First-principles data

isolated system of one neutral nitrogen atom and one neutral indium atom, for the lowest state found, signed by the polarity of the indium end by scalar-relativistic r2SCAN -> dipole moment (1.6 Å apart) 2.05 D, dipole moment (1.8 Å apart) 2.57 D, dipole moment (2 Å apart) 3.03 D
rutile MgF2 [P4_2/mnm], Si_F by r2SCAN with HSE06 band edges (remark: a charge may not be stable; a further charge may be stable) -> lowest stable charge -3 e
gas-phase addition of Si2H6 to MoO2Br2 to form MoO(SiH3O)(SiH3)Br2 by transition-state theory with Eckart tunneling on r2SCAN-D4//ωB97X-D3(BJ) (remark: not checked against measurements; may be far slower at low pressure) -> log10 of the rate constant in cm³ molecule⁻¹ s⁻¹ (100 °C, high-pressure limit) -34.9, log10 of the rate constant in cm³ molecule⁻¹ s⁻¹ (200 °C, high-pressure limit) -30.7, log10 of the rate constant in cm³ molecule⁻¹ s⁻¹ (300 °C, high-pressure limit) -28.0, log10 of the rate constant in cm³ molecule⁻¹ s⁻¹ (400 °C, high-pressure limit) -26.0
C2F3O2⁻ binding to [Al(H2O)6]³⁺ in water (giving [Al(C2F3O2)(H2O)5]²⁺ + H2O), ligand, in any protonation state: trifluoroacetate by r2SCAN-D4/SMD//B3LYP-D4 with 12 explicit outer waters (remark: the same calculation in ωB97M-V/SMD missed its lab check; the method's mean absolute error on like measurements is 1.9 log units) -> log10 of the binding constant at 25 °C 2.4
clean ruthenium (0001) versus OH-terminated amorphous SiO2 (4.1 OH/nm²), initial uptake of (benzene)(1,3-cyclohexadiene)ruthenium after the inhibitor acetylacetone (enol) (100 Pa; a layer with a one-molecule gap in each cell wherever it stays), gas-phase precursor at a pressure of 10 Pa by transition-state theory on rev-vdW-DF2//r2SCAN+rVV10 (no better than guessing on published processes) (remark: this method missed its lab check on sticking probabilities; first steps on ideal surfaces, not a film's selectivity; one patch of a glass that a learned potential made; the limits are for a further step that takes 1 s or no time; the slab has a lower form; this approach missed its lab check on selectivity; uptake on Ru(0001) is rough; uptake on SiO2 may be too low) -> lower limit of log10 of the uptake rate on Ru(0001) over that on SiO2 (150 °C) -1.7, lower limit of log10 of the uptake rate on Ru(0001) over that on SiO2 (250 °C) -3.2, lower limit of log10 of the uptake rate on Ru(0001) over that on SiO2 (350 °C) -2.6, upper limit of log10 of the uptake rate on Ru(0001) over that on SiO2 (150 °C) 6.0, upper limit of log10 of the uptake rate on Ru(0001) over that on SiO2 (250 °C) 8.6, upper limit of log10 of the uptake rate on Ru(0001) over that on SiO2 (350 °C) 10.3
quartz (SiO2) [P3_221], (Va_O–H_i) defect complex, charge 0, spin 1/2, about C1 symmetry, nucleus: H with 1 Si at 1.45 Å, part of the defect, 2.79 Å from the atom with the most spin by PBEsol on HSE06 geometries (remark: this charge is never the stable one) -> isotropic ¹H hyperfine coupling a 1.63 MHz, axial ¹H hyperfine coupling b (A∥ = a + 2b) 1.51 MHz, net spin on the atom (in its Voronoi cell) 0.002 electrons
OH⁻ attack on a GaCl2(H2O)-NH2 cluster representing GaN with Ga–N bond rupture in aqueous medium, hydrolysis in 1 M etchant with 3 extra explicit solvent waters by ωB97M-V/C-PCM//B3LYP-D4 (remark: this method missed its lab check; the change with temperature is unreliable; the metal has fewer neighbors than in many solids, so may react far more easily than its film; the metal may hold too few waters; ωB97M-V's barriers on metals are below measured ones) -> log10 of the Eyring rate per bond in s⁻¹ (80 °C, 1 mol/L of etchant) 8.9
amorphous HfO2 surface at a coverage of 6.7 OH per nm², Cl atom (bonded to Al, and to Hf of the surface) of intact adsorbed AlCl3, surface coverage 0.84 nm⁻² by PBEsol ΔSCF on r2SCAN+rVV10 geometries (remark: not checked against measurements; one small patch, and a learned potential made the glass; a bond of the surface opens) -> core-level Cl 2p3/2 binding-energy shift (relative to Cl bonded to Al in gaseous AlCl3) -2.72 eV
bare Ir(111) surface, C atom (in C3H9Si; bonded to 3 H and Si; one of 3 alike) of reacted SiHMe3 (split into C3H9Si (on Ir) and H (on Ir)), surface coverage 0.98 nm⁻² by r2SCAN ΔSCF on r2SCAN+rVV10 geometries (remark: not checked against measurements; other products may be lower) -> core-level C 1s binding-energy shift (relative to C bonded to 3 H and Si in gaseous SiHMe3, after adding the adsorbate-free surface's work function) -1.41 eV, initial-state part of the C 1s shift (relative to C bonded to 3 H and Si in gaseous SiHMe3, after adding the adsorbate-free surface's work function) 0.68 eV, final-state (screening) part of the C 1s shift (relative to C bonded to 3 H and Si in gaseous SiHMe3, after adding the adsorbate-free surface's work function) -2.09 eV
polar o-phase (Pca21) ZrO2 (101) film with 8 layers of metal ions and vacuum on both sides, c-axis polarization, per 37 Å² cell: 1 extra F⁻ on the positive side, 1 extra H⁺ on the negative side by r2SCAN+rVV10 (remark: not checked against measurements) -> spacing between cation layers 1 and 2 (counted from the polarization's positive face) 1.674 Å, spacing between cation layers 2 and 3 (counted from the polarization's positive face) 1.839 Å, spacing between cation layers 3 and 4 (counted from the polarization's positive face) 1.829 Å, spacing between cation layers 4 and 5 (counted from the polarization's positive face) 1.839 Å, spacing between cation layers 5 and 6 (counted from the polarization's positive face) 1.797 Å, spacing between cation layers 6 and 7 (counted from the polarization's positive face) 1.923 Å
Si:Sn (Fd-3m, 3.12 at.% substitutional, N_Sn = 1.5×10²¹ cm⁻³), neutral dopants in a periodic supercell, undoped r2SCAN lattice parameters, without SOC by r2SCAN (remark: not checked against measurements) -> number of free carriers per dopant in the host's bands 0.00
amorphous oxide of In and Ga in the atomic ratio 1:1, O atom (neighbours Ga at 1.93 Å (which has 5 O), In at 2.02 Å (5 O), In at 2.13 Å (6 O)), defect-free quenched configuration #3, spectral broadening 1 eV, measured ZnO peak used as the energy calibration standard by r2SCAN with half a core hole (remark: such values missed their lab check; a learned potential made the glass) -> onset of the O K-edge absorption (where the cross-section reaches 0.25 Mb) 531.55 eV, centroid of the O K-edge absorption (over 528 to 548 eV) 538.75 eV, peak energy of the O K-edge absorption (1st of 4 peaks) 533.1 eV, peak energy of the O K-edge absorption (2nd of 4 peaks) 535.4 eV, peak energy of the O K-edge absorption (3rd of 4 peaks) 541.2 eV, peak energy of the O K-edge absorption (4th of 4 peaks) 543.4 eV